First-principles data

PBE gives a neutral tantalum vacancy (V(Ta)) in M'-O4TaY (24-atom supercell, referenced to the pure elements) (remark: doubtful) a formation energy of 17.5 eV.